First-principles data

rev-vdW-DF2 gives an ordered monolayer of the phosphonic acid C7H9O3P (R-PO(OH)2 → RPO3H* + ½ H2, R = benzyl) on clean Ni(111) (3.85 molecules per square nanometre, with 2 in the computational cell) (remark: not checked against measurements; uncertain by about 0.2 μB) a change in the ferromagnetic slab's spin magnetic moment on monolayer formation of 0.2 μB per molecule.